Calculated properties

monoclinic barium lanthanum silver sulfide (Ba2LaAg5S6) [C2/m, no. 12], oxygen atom occupying a sulfur lattice site (next to 5 Ag), 1 in 12 by r²SCAN (remark: doubtful: the result may have an error that comes from the set-up or the analysis) → average distance from the dopant site to its 5 nearest neighbors 2.499 Å
beta-CsBiS2, zirconium atom occupying a bismuth lattice site, 1 in 8 by PBEsol → average distance from the dopant site to its 5 nearest neighbors 2.509 Å, per-atom volume change ΔV/V0 1.101 %
HP-bismuth oxide [P31c, no. 159], cadmium atom occupying a bismuth lattice site (5-fold site), 6.25% Cd by r²SCAN (remark: doubtful: the cells may differ in a second way, such as a distortion that only some of them made, so their differences needn't come from the stated change) → average distance from the dopant site to its 5 nearest neighbors 2.327 Å